Computed values

r2SCAN+rVV10 run on NiGe2 [Fm-3m] finished: heat of formation = -0.1 eV per atom
r²SCAN run on SrCa2Pd [Cmcm] finished: heat of formation = -0.4 eV per atom